Within PBEsol, ScTi2Zn6 (P6/mmm) is found to have a computed bandgap of 0.00 eV. Within r2SCANh, ZrTiS₄ (Imma) is found to have a computed bandgap of 0.61 eV. Within r2SCAN, MnP-type nickel germanide (+2% axial strain in the [001] direction) is found to have a computed bandgap of 0.00 eV. Within WC, ZrCu₂Ge (Fm3̄m) is found to have a computed bandgap of 0.00 eV. IrAuCu₂ (R3m) was studied in N12, where its computed bandgap equals 0.00 eV. AuCd₂AlSe₄ (I4̄2m) was studied in HSE06, where its computed bandgap equals 1.20 eV. Within PBEsol, HfTiMnPt (P4mm) is found to have a computed bandgap of 0.00 eV. Within PBEsol, MgZn₃Se₂Te₂ (P3m1) (pressure: 2 GPa) is found to have a computed bandgap of 0.75 eV. Sc₂YAlN₄ (P4mm) was studied in HISS, where its computed bandgap equals 1.60 eV. Rb2LiIrI6 (P-3m1) was studied in LDA, where its computed bandgap equals 1.32 eV. Within PBEsol, CaSnF₆ (P312) (pressure: 4 GPa) is found to have a computed bandgap of 5.53 eV. Within BEEF-vdW, Ag₂Br₃Cl (Pm) (remark: doubtful: it relaxed to a cell whose proportions differ from the given one's by over 8%) is found to have a computed bandgap of 0.00 eV.